- Al3Ti in I4/mmm, 0.2 at.% excess Al, D022 structure: RPBE + dilute-defect thermodynamics (remark: the same calculation in r2SCAN missed its lab check on diffusion in compounds) effective activation energy for Ti interstitial-mediated diffusion in the basal plane at 300 °C (formation + migration) 5.89 eV
- Al2 Ti1 in Cmmm, off-stoichiometric with 0.2 at% extra Al, axes chosen so that a < b: r2SCAN + dilute-defect thermodynamics (remark: this method missed its lab check on diffusion in compounds; a lower path may exist; may not be converged with the cell's size; uses lower magnetic states in which it wasn't relaxed) effective diffusion activation energy, interstitial Ti, c direction, 300 °C, including formation and migration contributions 6.41 eV